Calculated properties

polar Pca2₁ phase of ZrO₂ with 12.5 cat.% Sb and compensating vacancies on 3.12% of O sites, unstressed, one Zr₂₈Sb₄O₆₂ SQS, uniform polarization inversion, SA-type oxygen displacement across the cation planes, Pbcm structure on the path | r²SCAN+rVV10 | average anion displacement relative to the cations: 0.796 Å | effective charge of an anion over its travel: -2.11 e
β-Si3N4(0001) with 6.0 NH2 and 6.0 NH per nm², band of the antisymmetric Si-N stretch of NH bonded to two Si (mixed with the bend of NH bonded to two Si; one mode per cell) at the reacting site before the step N-H* + MoF6 → N-MoF5* + HF, 1.5 nm² cell | DFT-PBEsol | average bond length for the stretching mode: 1.719 Å
a single Ru adatom at an A step (with a square microfacet), with Zn in every third site of its edge, of Ru(0001) | r²SCAN+rVV10 (remark: this method missed its lab check on metal adatoms; the adatom is metastable, as it's lower once it enters or rearranges the surface; the slab's magnetism may be an artefact; the added element's arrangement is assumed) | E_ads at the step foot (vs. free atom, negative = bound): -6.340 eV
clean (100) surface of TiN, reaction Mo(PhEt)2 → Mo(PhEt)* + PhEt* (Mo(PhEt)2 = bis(ethylbenzene)molybdenum) at a full inhibitor layer of pyridine (bound by pyridine → C5H4N* + ½ H2; 4.5 per nm²), supercell area 1.78 nm², p_gas = 10 Pa | transition-state theory on rev-vdW-DF2//r²SCAN+rVV10 (remark: not checked against measurements; a structure isn't fully relaxed; from a constrained structure, not a true saddle; its electronic state is in doubt; the final products' energy is unknown; with estimated vibrations) | log10 of the site-normalized net reaction rate in s⁻¹ at 150 °C, with competing channels neglected: -97.6 | log10 of the site-normalized net reaction rate in s⁻¹ at 250 °C, with competing channels neglected: -79.3 | log10 of the site-normalized net reaction rate in s⁻¹ at 350 °C, with competing channels neglected: -66.9
hydroxylated α-Al₂O₃(0001) (15.3 bridging OH per nm²) with adsorbed SiF₂, molecular adsorption, coverage 0.73 nm⁻² | rev-vdW-DF2//r²SCAN+rVV10 (remark: not checked against measurements) | adsorption energy (negative if bound): -1.27 eV
aqueous Si-N scission with HF₂⁻ as the etching species (Si(CH₃)₂(NH₂)-NHSiH₃ cluster for SiCN), 1 M etchant, 3 more waters treated explicitly, associative channel | ωB97M-V/SMD//B3LYP-D4 (remark: this method missed its lab check) | ΔE_elec of the product complex vs. separated reactants: -75.7 kJ mol⁻¹
2×1-reconstructed Si(100) with both atoms of each dimer terminated by one H apiece, reaction HfCp2Me2 → Hf(C5H5)2Me* + Me* (opening one of the surface's Si-Si bonds; HfCp2Me2 = bis(cyclopentadienyl)dimethylhafnium), in-plane cell area 1.18 nm² | HSE06-D3(BJ)//r²SCAN+rVV10 (remark: r2SCAN+rVV10 missed its lab check on barriers; a lower path may exist) | activation energy from the adsorbed state: 2.00 eV | apparent activation energy relative to the separated reactants: 1.31 eV
initially unmodified, bare monoclinic ZrO₂(1̄11) in which 0.8 O per square nanometre have each given way to 2 Cl, 1.33 nm² slab cell | r²SCAN+rVV10 (remark: from a provisional projection) | average Zr-O back-bond ICOHP before surface modification (bonds that stay intact, surface Zr that receives 1 added Cl): -3.97 eV | ⟨ICOHP⟩ of intact Zr–O backbonds, after modification, surface Zr with 1 added Cl: -4.05 eV
overlayer of N(CH₃)₂ on Si-terminated CoSi₂(111), slab cell with a surface area of 1.12 nm² | optB88-vdW//rev-vdW-DF2 (remark: not checked against measurements; the surface itself rearranges; at best metastable in rev-vdW-DF2; a forced packing, past saturation) | average formation energy per adsorbate at a coverage of 7.2 nm⁻², relative to gas-phase CH₄, NH₃ and H₂: 2.38 eV
melt-quenched amorphous InGaZnO₄ (quench rate 3 K/ps), Zn atom (neighbours O at 1.93, 1.99, 2.02 and 2.03 Å; nearest metal Zn at 3.03 Å; 2.16 Å from the defect) at an O vacancy (charge +2; the missing O was bonded to 2 Ga and 2 Zn; nearest metals Ga at 2.1 Å, Zn at 2.2 Å, Zn at 2.3 Å, Ga at 2.3 Å and In at 3.4 Å) | LAK ΔSCF on r²SCAN geometries (remark: not checked against measurements; a learned potential made the glass; without the cell's charged background, about 0.2 eV higher per unit of positive charge) | Zn 2p BE shift vs. mean Zn BE of the defect-free film: 0.26 eV
N on O's site in amorphous In-Ga-Zn oxide (In:Ga:Zn = 10:1:1), at an O site originally bonded to In at 2.09 Å, In at 2.15 Å, In at 2.18 Å | DD-PBE0 (remark: a learned potential made the glass; not checked against measurements, and a related check on crystals missed; one site in one model) | (-1/+1) thermodynamic transition level below the conduction band edge: 0.71 eV | (-1/+1) thermodynamic transition level above the valence band edge: 2.05 eV
Ga vacancy with added 3 H near the interface of amorphous Al₂O₃ on amorphous InGaZnO₄, at a depth of 0.4 Å in amorphous InGaZnO₄ from interface 1 | DFT (r2SCAN) (remark: one site in one model; this method missed its lab check) | O-H bond length, charge state 0: 0.982 Å | harmonic O-H stretch wavenumber, charge state 0: 3428 cm-1 | anharmonic O-H stretch vibration wavenumber, q = 0: 3172 cm-1 | harmonic O–deuterium stretch wavenumber, q = 0: 2495 cm-1 | anharmonic ν(O-D), q = 0: 2361 cm-1
MgO (Fm-3m), Ge on Mg's site, neutral, 1e20 defects/cm³ | r²SCAN + T-matrix and Boltzmann transport (remark: this method missed its lab check) | mean inverse phonon lifetime at 2 THz from the defect mass difference alone: 0.45 ns⁻¹ | mean inverse phonon lifetime at 3 THz from the defect mass difference alone: 3.5 ns⁻¹ | mean inverse phonon lifetime at 4 THz from the defect mass difference alone: 24 ns⁻¹ | mean inverse phonon lifetime at 6 THz from the defect mass difference alone: 170 ns⁻¹ | mean inverse phonon lifetime at 8 THz from the defect mass difference alone: 35 ns⁻¹ | mean inverse phonon lifetime at 12 THz from the defect mass difference alone: 19 ns⁻¹
Zr₂Al₂O₇ in non-crystalline form, one He atom, at one cell's bottleneck, in a ring of 2 Al, 2 Zr and 4 O atoms, centred 1.34 Å from the nearest atom of the undisturbed glass, closest contact He to Al 1.83 Å, at the transition state | r²SCAN+rVV10 (remark: a learned potential made the glass; bonds of the glass change) | Bader effective charge of helium: -0.06 e | largest shift in position of a host atom: 0.85 Å | host strain energy: 0.52 eV | strain energy still stored in the matrix after removal of the gas species: 0.15 eV
2H-MoSe2 (P63/mmc) with Re on 12.5% of the Mo sites (2.0×10²¹ cm⁻³), bulk layered crystal, periodic array of neutral dopants, at the undoped r2SCAN+rVV10 lattice, no spin-orbit coupling | TASK on r²SCAN+rVV10 geometries (remark: the same calculation in HSE06 missed its lab check) | calculated energy gap change of the dopant-free host with an equal number of excess electrons in a homogeneous neutralizing background: -0.021 eV
Rh (Fm3̄m), randomly distributed H interstitials, concentration of 12.0 per 100 host sites, no thermal vibrations, isotropic average | r²SCAN + Kubo-Greenwood on PBEsol geometries (remark: not checked against measurements; the extrapolation to zero broadening is over 20% unsure) | ρ_res: 2.1 μΩ-cm | ratio of residual resistivity ρ_0 to defect content: 0.17 μΩ cm per % of sites
single Au atom on freestanding pristine monolayer 1T-PtSe₂, adatom at its binding site | r²SCAN+rVV10 (remark: the spin state depends on the k-mesh) | Hirshfeld spin moment of Au: 0.20 μB | total spin moment of the cell: 1 μB
gaseous MoOCl⁻, triplet, anion of: chlorooxomolybdenum | ωB97X-D3(BJ) (remark: a ground state's spin is unsure) | harmonic wave number ν̃ of vibration 1 of 3 in order of increasing energy: 125 cm-1 | harmonic wave number ν̃ of vibration 2 of 3 in order of increasing energy: 341 cm-1 | harmonic wave number ν̃ of vibration 3 of 3 in order of increasing energy: 990 cm-1
wurtzite Al0.75Sc0.25N with Lu on 2.08% of the cation sites, stress-free, one quasi-random Al35Sc12LuN48 cell, single domain | hybrid DFT (HSE06) (remark: the same calculation in r2SCAN+rVV10 missed its lab check) | piezoelectric coefficient d33: 15.3 pm/V | piezoelectric coefficient d31: -5.7 pm/V | piezoelectric coefficient d15: -2.6 pm/V | clamped-film piezoelectric coefficient d33,f along c: 9.26 pm/V
SiF4 adsorbed on Ni/Si-terminated NiSi(111) | RPBE//rev-vdW-DF2 (remark: the same calculation in rev-vdW-DF2 missed its lab check) | adsorption energy E_ads (negative = bound): 0.09 eV | formation energy referenced to gas-phase HF, SiH₄ and H₂: -4.54 eV
gas-phase reaction Hf(N(CH3)2)4 → Hf(N(CH3)2)3 + N(CH3)2 | r²SCAN+rVV10//PBE0-D3(BJ) (remark: not checked against measurements) | ΔH_298K of reaction: 364.1 kJ mol⁻¹
gaseous HfF4(NCMe), name: (acetonitrile)tetrafluorohafnium | ωB97M-V without VV10//ωB97X-D3(BJ) | electric dipole moment: 9.03 D
gas-phase reaction Rh(MeCp)(chd) + NH3 → Rh(NH2)(chd) + MeCpH, chd: 1,3-cyclohexadiene | ωB97M-V//PBE0-D3(BJ) (remark: not checked against measurements) | ΔH_298K for the reaction: 206.5 kJ mol⁻¹ | Gibbs free energy of reaction at 298 K and 1 bar: 193 kJ mol⁻¹ | Gibbs free energy of reaction at 500 K and 1 bar: 182 kJ mol⁻¹ | Gibbs free energy of reaction at 700 K and 1 bar: 172 kJ mol⁻¹
gaseous Ru(OH)4⁻, quartet, anion of: tetrahydroxoruthenium | ωB97X-D3(BJ) | central atom–ligand distance d(Ru–O): 1.952 Å | smallest O–Ru–O bond angle: 90 ° | largest O–Ru–O bond angle: 180 °